Σ53 (6-41)[11-2] symmetric tilt grain boundary in fcc Al
functional: DFT (PBEsol)
remark: the same calculation in r2SCAN missed its lab check
σ_GB (grain boundary energy): 0.506 J/m²

Σ83 coincidence site lattice (119)[1-10] symmetric tilt boundary in fcc Au
functional: DFT (r2SCAN)
remark: this method missed its lab check; a lower structure may exist; may depend on the cell's size
σ_GB (grain boundary energy): 0.289 J/m²
interfacial excess volume per unit area: 0.24 Å

asymmetric 52.2° grain boundary (3 -4 0)/(2 -11 10) (Σ75) in bcc Ta
functional: DFT (PBEsol)
remark: not checked against measurements; may depend on the cell's size
grain boundary formation energy: 1.33 J/m²

Σ3 (11-1)//(-1-15) asymmetric [1-10] tilt grain boundary in cubic diamond C
functional: hybrid DFT (HSE06)
remark: not checked against measurements; a lower structure may exist; the boundary was relaxed in a higher electronic state
σ_GB (grain boundary energy): 3.501 J/m²

Σ25 (534)[11-2] symmetric tilt grain boundary in bcc Nb
functional: DFT (r2SCAN)
remark: this method missed its lab check; may depend on the cell's size
grain boundary formation energy: 1.029 J/m²
excess volume per unit interface area: 0.11 Å

(20-21) symmetric tilt boundary about the [1-210] axis in hexagonal close-packed Ti
functional: DFT (PBEsol)
remark: the same calculation in r2SCAN missed its lab check
σ_GB (grain boundary energy): 0.424 J/m²

Σ11(113)[1-10] symmetric tilt GB in fcc Rh
functional: DFT (PBEsol)
remark: the same calculation in r2SCAN missed its lab check
σ_GB (grain boundary energy): 0.570 J/m²

asymmetric 10.9° tilt grain boundary about [0001], (1 -2 1 0)/(1 -3 2 0) in hcp Ru
functional: DFT (r2SCAN)
remark: not checked against measurements; a lower structure may exist
grain boundary formation energy: 1.56 J/m²

asymmetric 74° grain boundary (-2 -8 5)/(6 -2 9) in L10 TiAl
functional: DFT (PBEsol)
remark: not checked against measurements; a lower structure may exist; sensitive to the k-points
grain boundary formation energy: 0.8 J/m²

(-6 6 5)/(-7 7 1) asymmetric tilt boundary of fcc copper with a 24.7° rotation around the common [110] axis
functional: RPBE
remark: not checked against measurements; a lower structure may exist; may depend on the cell's size
grain boundary formation energy: 0.71 J/m²

(31-44) twin grain boundary in WC-structure TaN
functional: RPBE
remark: not checked against measurements; a lower structure may exist
σ_GB (grain boundary energy): 2.895 J/m²

Σ41 (910)[001] symmetric tilt grain boundary in fcc Ir
functional: DFT (PBEsol)
remark: the same calculation in r2SCAN missed its lab check
σ_GB (grain boundary energy): 1.971 J/m²